Calculated properties

hexagonal InScZn in No. 189, spin-orbit: if heavy
functional: phonons alone in r²SCAN, at 300 K
ρph(300 K): 26.92 μΩ·cm
electron mean free path λ at 300 K (r2SCAN, with any SOC correction): 20.6 nm

rhombohedral Co3FeGe in No. 160
functional: phonons alone in PBEsol, with the spins held in order, at 300 K
ρph(300 K): 8.78 μΩ·cm
electron MFP for e-ph scattering ℓe-ph(300 K): 16.2 nm

AuCu3-type LaPd3, spin-orbit: if heavy
functional: phonons alone in r²SCAN, at 300 K
ρph(300 K): 7.87 μΩ·cm
electron mean free path λ at 300 K (r2SCAN, with any SOC correction): 24.8 nm

rhombohedral Sn3Te4 in No. 166, spin-orbit: if heavy
functional: the Boltzmann equation for a metal (on r²SCAN's electron-phonon coupling, with PBEsol's spin-orbit correction)
ρph(300 K): 98.33 μΩ·cm
ρph(300 K) along the best-conducting direction (r2SCAN, SOC-corrected where applicable): 80.36 μΩ·cm
resistivity anisotropy ρ_max/ρ_min (r2SCAN, with any spin-orbit correction): 2.21
electron mean free path λ at 300 K (r2SCAN, with any SOC correction): 3.4 nm
electron transport relaxation time τtr at 300 K (Drude model, r2SCAN, incl. any SOC correction): 6.2 fs
ρ(300 K) for 8 nm × 8 nm wire (r2SCAN, SOC-corrected where applicable): 106.1 μΩ·cm

tetragonal Fe5Pd in No. 123
functional: phonons alone in PBEsol, with the spins held in order, at 300 K
ρph(300 K): 18.59 μΩ·cm

hexagonal SSbSc2 in No. 194, spin-orbit: if heavy
functional: the Boltzmann equation for a metal (on r²SCAN's electron-phonon coupling, with PBEsol's spin-orbit correction)
ρph(300 K): 42.39 μΩ·cm
ρph(300 K) along the best-conducting direction (r2SCAN, SOC-corrected where applicable): 30.45 μΩ·cm
resistivity anisotropy ρ_max/ρ_min (r2SCAN, with any spin-orbit correction): 6.45
electron mean free path λ at 300 K (r2SCAN, with any SOC correction): 4.3 nm
electron transport relaxation time τtr at 300 K (Drude model, r2SCAN, incl. any SOC correction): 10.2 fs
ρ(300 K) for 8 nm × 8 nm wire (r2SCAN, SOC-corrected where applicable): 41.4 μΩ·cm

cubic Fe13Ir3 in No. 221
functional: phonons alone in PBEsol, with the spins held in order, at 300 K
ρph(300 K): 15.91 μΩ·cm
electron MFP for e-ph scattering ℓe-ph(300 K): 7.3 nm

rhombohedral CuGa3Li4 in No. 160, spin-orbit: if heavy
functional: phonons alone in r²SCAN, at 300 K
ρph(300 K): 9.30 μΩ·cm
electron mean free path λ at 300 K (r2SCAN, with any SOC correction): 13.1 nm

monoclinic Fe10Si2Y in No. 12
functional: phonons alone in PBEsol, with the spins held in order, at 300 K
ρph(300 K): 85.04 μΩ·cm
electron MFP for e-ph scattering ℓe-ph(300 K): 2.8 nm

L12 MnPt3
functional: phonons alone in PBEsol, with the spins held in order, at 300 K
ρph(300 K): 7.65 μΩ·cm
electron MFP for e-ph scattering ℓe-ph(300 K): 14.0 nm

trigonal Li7Mg2 in No. 164, spin-orbit: if heavy
functional: phonons alone in r²SCAN, at 300 K
ρph(300 K): 13.49 μΩ·cm
electron mean free path λ at 300 K (r2SCAN, with any SOC correction): 9.1 nm